First-principles data

## Pt2Se3 [C2/m], (20-1) surface
r2SCAN meta-GGA results
vacuum work function: 5.03 eV

## Mn<sub>5</sub>Ga<sub>2</sub>Si [Cmcm], (100) slab
r2SCAN meta-GGA results
vacuum work function: 4.67 eV

## Y2Ni2Se [R-3m], (0001) surface
r2SCAN meta-GGA results
vacuum work function: 4.67 eV

## orthorhombic NiGe, (111) slab, nonmagnetic calculation
r²SCAN+rVV10 results
vacuum work function: 4.72 eV

## A15 Nb<sub>3</sub>Sn, (210) slab
r2SCAN meta-GGA results
vacuum work function: 4.10 eV

## AgSbTe [Pnma], (010) surface
r2SCAN meta-GGA results
vacuum work function: 4.97 eV

## Fe7Ni2 [P-3m1], (11-20) surface
r2SCAN meta-GGA results
vacuum work function: 4.81 eV

## Ti6MoCo5 [Immm], (011) surface
r2SCAN meta-GGA results
vacuum work function: 3.49 eV